Calculated properties

r2SCAN meta-GGA gives potassium on the lanthanum site in GeLa$_{2}$Zn in Fm-3m, #225 (on 1 of 16 sublattice sites) a substitution energy of 1.39 eV. HSE06 hybrid DFT predicts that CLiNS(010) surface in Pnma, #62 (slab thickness = 3.6 Å) has an ionization energy of 7.25 eV. HSE06 hybrid DFT predicts that Cu$_{13}$Ni$_{2}$(010) surface in P-1, #2 (slab thickness = 10.7 Å) has a density of states within about 0.2 eV of the Fermi level of 0.267 states/eV per atom. SG4 predicts that Mg$_{2}$Sr$_{3}$Zn$_{7}$(100) surface in C2/m, #12 (slab thickness = 9.3 Å) has a work function of 2.96 eV. optB88-vdW gives Pb substituting for Ag in AgAl6 in R-3m (1 in 4) a density of states within about 0.4 eV of the Fermi level of 0.371 states/eV per atom. r2SCAN meta-GGA gives niobium on the vanadium site in Ge$_{2}$HfTiV$_{2}$ in I4mm, #107 (on 1 of 10 sublattice sites) a density of states within about 0.4 eV of the Fermi level of 0.553 states/eV per atom. PET-OMat-S (machine-learned potential) gives HfNiSi$_{2}$ in P4/nmm, #129 a shear modulus (Hill average) of 86.61 GPa, a Young's modulus (Hill average) of 215.6 GPa, an elastic constant C11 of 236.1 GPa, an elastic constant C12 of 93.39 GPa, an elastic constant C13 of 97.86 GPa and an elastic constant C33 of 217.0 GPa. r2SCAN+rVV10 gives Mo$_{4}$S$_{2}$SeTe$_{5}$ in Cm, #8 a density of 6.953 g/cm³, a mean distance to the nearest neighbour of 2.551 Å, a lattice constant b of 3.419 Å, a lattice constant c of 5.910 Å, a β of the conventional cell of 100.9 ° and a mean distance from S to its 3 nearest neighbours of 2.424 Å. HSE06 hybrid DFT predicts that a neutral palladium vacancy (site 2 of 3) in In$_{6}$Pd$_{5}$ in C2/m, #12 (Pd-rich limit, 33-atom supercell) (remark: doubtful: it includes the strain energy of another functional's geometry) has a defect formation energy of 1.44 eV. HSE06 hybrid DFT predicts that CdF$_{2}$(110) surface in P4$_{2}$/mnm, #136 (slab thickness = 18.1 Å) has a mean distance to the nearest neighbour of 2.207 Å, a distance between the film's outermost nuclei of 17.27 Å and a shortest distance between two atoms of 2.140 Å. r2SCAN meta-GGA predicts that Cl$_{3}$Np(0001) surface in P6$_{3}$/m, #176 (slab thickness = 4.2 Å) has an ionization energy of 5.17 eV. PET-OMat-S (machine-learned potential) gives CoGe$_{2}$Ti in P4/nmm, #129 a volume of 14.7 Å³/atom.